Calculated properties

Q: What does r²SCAN+rVV10 give for a rearranged model of amorphous Al2O3 with OH termination in which bromine replaces 5.4 OH groups per square nanometer (periodic surface cell, 1.11 nm² in area) (remark: a rebuilt layer, which a real surface needn't reach; from a provisional projection; one patch of a glass that a learned potential made)?
A: The average ICOHP of the Br-Al bonds for added Br coordinated to 1 Al is -6.64 eV and the mean bromine–aluminum bond order (ICOBI) for added bromine bound to 1 Al is 0.87.